DFT results

Task: estimate the DD-PBE0 on HSE06 geometries result for Nb substituting for Hf neighboring a H interstitial defect (Nb$_{Hf}$–H$_{i}$) in monoclinic hafnium oxide (charge +1, spin 1/2, about C1 symmetry, nucleus: Hf with 7 O at 2.04 to 2.24 Å, 3.38 Å from the atom with the most spin) (remark: hardly checked against measurements for such a metal; the isotropic part lacks core polarization).
Answer: isotropic ¹⁷⁷Hf hyperfine coupling a 18.8 MHz and axial ¹⁷⁷Hf hyperfine coupling b (A∥ = a + 2b) -0.46 MHz